formula	symmetry	system	theory	average screening contribution to the Y 3d5/2 shift [eV]
orthorhombic Ba1 Ga5 Y4	Cmcm	element: Y	DFT-r2SCAN	0.12